DFT results

## ordered InSe0.125S0.875 [Pm, No. 6], Br_S defect (site 1 of 7), 1 in 14
r²SCAN results
lattice constant a: 4.628 Å
length of lattice vector b: 3.998 Å
unit-cell parameter c: 21.86 Å
mean dopant–neighbour distance over the 3 closest atoms: 2.893 Å
volume change per atom: 0.233 %

## Y2ZnIn (110) [Fm-3m, No. 225], 5.1 Å film
TM results
remark: doubtful: it includes the strain energy of another functional's geometry
surface formation energy: 1.27 J m-2

## CaZrO3 [Cmcm]
GGA-PBEsol results
v_t (polycrystal): 3.776 km s⁻¹
Debye characteristic temperature from elastic data: 541.6 K

## Ba7SrS8 [P-6m2]
DFT-LDA results
effective mass of electrons: 0.53 m_e